Simulation summary

Crystal  Space group  System  Theory  Remark  Formation energy [eV/atom]
Zr2Ta2Se7Te  Pm  -  LDA  doubtful: it includes the strain energy of another functional's geometry  -0.98
Pb4CdSeTe4  I4/mmm, #139  -  r2SCAN  -  -0.50
Zn3Mn3Se2Te4  P3m1  -  SevenNet-0 (machine-learned potential)  -  -0.35
Sr4Pd2Au  R-3m, #166  R-3m-type order, 50% pairs of dissimilar atoms  PBEsol  -  -0.49
Fe6IrAl  R-3m, #166  -  PBEsol  -  -0.09
MnCo3Al2Ga2  P4/mmm, #123  P4/mmm-type order, 25% pairs of dissimilar atoms  MACE-MPA-0 (machine-learned potential)  -  -0.39
Ga2Te2S3  C2/m, #12  -  r²SCAN+D3(BJ)  -  -0.41
InZrSc5Sn  Amm2  -  N12  doubtful: it includes the strain energy of another functional's geometry  -0.36
MnCo3  P4/mmm  -  r2SCAN  -  -0.12
ZrRuSi  P-62m, #189  -  r2SCAN  -  -0.99
MgZrCu  P4/nmm  -  PBEsol  -  -0.10
Sc2PdCu  Fm-3m, #225  -  vdW-DF3-opt1  -  -0.62